First-principles data

According to r²SCAN, Cu$_{3}$Sn (Pmmn) (D0a, axes ordered b < c < a, [001] tension with all other stress components relaxed to zero) has a true tensile stress (at 15% tensile strain) of 7.02 GPa, a true tensile stress (at 16.2% tensile strain) of 7.19 GPa and a true tensile stress (at 17.5% tensile strain) of 7.05 GPa.
According to r²SCAN, a periodically ordered alloy containing 1 Si_Ge per 16 Ge lattice sites in germanium (Ge) (Fd$\bar{3}$m) (charge-neutral Ge$_{15}$Si cell with R3m symmetry, under [111] uniaxial tensile stress, remaining stresses zero) has a true tensile stress (at 1% tensile strain) of 1.59 GPa, a true tensile stress (at 2.5% tensile strain) of 3.77 GPa, a true tensile stress (at 5% tensile strain) of 6.96 GPa, a true tensile stress (at 7.5% tensile strain) of 9.76 GPa, a true tensile stress (at 10% tensile strain) of 11.9 GPa and a true tensile stress (at 12.5% tensile strain) of 13.6 GPa.
According to RPBE, cobalt metal (Co) (P6$_{3}$/mmc) (tensile axis ∥ [0001], all other σ$_{ij}$ = 0) (remark: past the first instability in PBEsol) has a true tensile stress (at 27.5% tensile strain) of 32.3 GPa, a true tensile stress (at 30% tensile strain) of 32.1 GPa and a true tensile stress (at 32.5% tensile strain) of 31.7 GPa.
At the r²SCAN level, gallium(III) antimonide (GaSb) (F$\bar{4}$3m) (pulled along [111] under a steady isostatic pressure of 8 GPa, otherwise free to deform, stress and strain zeroed after pressurization) shows a true tensile stress (at 1% tensile strain) of 1.25 GPa, a true tensile stress (at 2.5% tensile strain) of 3.11 GPa, a true tensile stress (at 5% tensile strain) of 6.21 GPa, a true tensile stress (at 7.5% tensile strain) of 9.14 GPa, a true tensile stress (at 10% tensile strain) of 11.8 GPa and a true tensile stress (at 12.5% tensile strain) of 14.1 GPa.